crystal	case	functional	remark	result
HF* on rutile TiO₂(110) fluorinated with 5.2 on-top and 5.2 bridging F per nm²	undissociated, 0.87 molecules/nm²	RPA+rSE@PBEsol//r2SCAN+rVV10	not checked against measurements; depends on the slab's thickness; the surface is metastable, as it has a lower form	Ead (negative values indicate attraction to the surface) -0.28 eV
Al(CH3CH(CH2)CH3)2(EtCp) adsorbed on Al/Ni-terminated NiAl(110)	-	rev-vdW-DF2	this method missed its lab check; some starts fell apart, so it may be short-lived	adsorption energy, with more negative values meaning stronger binding -1.23 eV; formation energy (reference species: Al(s), CH₄(g), H₂(g)) 10.81 eV